Simulation summary

* the gas-phase dissociative ionization e⁻ + AsH2(hmds) → AsH2 + hmds⁺ (rearranged) + 2 e⁻, hmds: bis(trimethylsilyl)amido: PBE0-D3(BJ)//ωB97X-D3(BJ) (remark: not checked against measurements) thermochemical threshold at 0 K 8.45 eV
* gas-phase dissociative electron attachment e⁻ + AsMe2(OiPr) → AsMe(OiPr) + CH3⁻: ωB97M-V//ωB97X-D3(BJ) (remark: not checked against measurements) thermochemical threshold at 0 K 2.63 eV